Within r2SCAN meta-GGA, orthorhombic HfTi3N in Amm2, orthorhombic is found to have a ΔH_f of -0.81 eV atom⁻¹.
Within HSE06 hybrid DFT, a (1 0 0)-oriented surface of tetragonal Sr2Mn3As2O2 in I4/mmm, tetragonal (film 7.8 angstroms in thickness) (remark: doubtful: it includes the strain energy of another functional's geometry) is found to have a surface formation energy of 0.90 J m-2.
Within PET-MAD-S 1.6 (machine-learned potential), a substitutional silicon impurity at the aluminum site in rhombohedral Sr2PdZnAl6 in R-3, rhombohedral (site fraction 1/24) is found to have a substitutional energy of 0.26 eV.
A (1 1 0)-oriented surface of tetragonal V5Cr4Ni in P4/mmm, tetragonal (film 8.2 angstroms in thickness) was studied in HSEsol, where its calculated band-gap energy equals 0.00 eV.
A substitutional silicon impurity at the gallium site (3-fold site) in tetragonal SrGa6 in P4/mmm, tetragonal (site fraction 1/24) was studied in HISS, where its mean density of states in a window of roughly ±0.4 eV centred on E_F equals 0.224 states/eV per atom.
Within HSE06 hybrid DFT, a substitutional cobalt impurity at the chromium site (site 2 of 3) in trigonal Cr2Se3 in P-31c, trigonal (site fraction 1/16) is found to have a largest atomic spin magnetic moment of 3.213 μB.
Within r2SCAN meta-GGA, a substitutional carbon impurity at the oxygen site in rutile PbO2 (site fraction 1/16) is found to have a calculated energy gap between occupied and unoccupied states of 0.000 eV.
A substitutional gallium impurity at the aluminum site in orthorhombic Al2MnWO8 in Cmmm, orthorhombic (site fraction 1/4) was studied in DFT (PBEsol), where its net spin magnetisation per cell equals 6 μB and its largest atomic spin magnetic moment equals 2.464 μB.